Computed values

CdZn4Te5 (P3m1), Cu on Zn's site
functional: r2SCAN+rVV10, against HSE06's band edges
acceptor level above the VBM: 0.44 eV
deepest defect level measured from the nearest band edge: 0.44 eV

alpha-Ge3N4, substitutional scandium on the germanium site
functional: r2SCAN, against HSE06's band edges
acceptor level above the VBM: 0.73 eV
deepest defect level measured from the nearest band edge: 0.73 eV
defect luminescence band maximum: 2.36 eV
classical carrier capture barrier ΔEb: 1.98 eV